Task: estimate the non-spin-polarized r2SCAN+rVV10//rev-vdW-DF2 result for the breakup of surface-bound COOH into adsorbed CO and OH fragments on the (021) face of ZrSi2 (remark: the same calculation in rev-vdW-DF2 missed its lab check; these minima needn't be the lowest).
Answer: forward barrier from the local minimum just before the transition state 0.546 eV and reverse barrier from the local minimum just after the transition state 0.030 eV

Task: estimate the non-spin-polarized r2SCAN+rVV10//rev-vdW-DF2 result for the reaction Al(CH3CH(CH2)CH3)Cl* → AlCl* + CH3CH(CH2)CH3* on η2-CuAl(001) (remark: the same calculation in rev-vdW-DF2 missed its lab check; these minima needn't be the lowest).
Answer: forward barrier from the local minimum just before the transition state 0.612 eV and reverse barrier from the local minimum just after the transition state 0.582 eV

Task: estimate the non-spin-polarized r2SCAN+rVV10//rev-vdW-DF2 result for the reaction SiH* → H* + Si* on NiSi(010) (remark: the same calculation in rev-vdW-DF2 missed its lab check; these minima needn't be the lowest).
Answer: forward barrier from the local minimum just before the transition state 0.012 eV and reverse barrier from the local minimum just after the transition state 0.404 eV

Task: estimate the non-spin-polarized r2SCAN+rVV10//rev-vdW-DF2 result for the reaction AlBrI2* → AlBrI* + I* on D023-ZrAl3(110) (remark: the same calculation in rev-vdW-DF2 missed its lab check; these minima needn't be the lowest).
Answer: forward barrier from the local minimum just before the transition state 0.029 eV and reverse barrier from the local minimum just after the transition state 0.230 eV

Task: estimate the non-spin-polarized r2SCAN+rVV10//rev-vdW-DF2 result for the reaction SiClCH3* → SiCH3* + Cl* on Mo5Si3(110) (remark: the same calculation in rev-vdW-DF2 missed its lab check; these minima needn't be the lowest).
Answer: forward barrier from the local minimum just before the transition state 0.799 eV and reverse barrier from the local minimum just after the transition state 1.215 eV

Task: estimate the non-spin-polarized r2SCAN+rVV10//rev-vdW-DF2 result for the reaction AlH(EtCp)* → Al(EtCp)* + H* on NiAl(100) (remark: the same calculation in rev-vdW-DF2 missed its lab check; these minima needn't be the lowest).
Answer: forward barrier from the local minimum just before the transition state 0.690 eV and reverse barrier from the local minimum just after the transition state 0.450 eV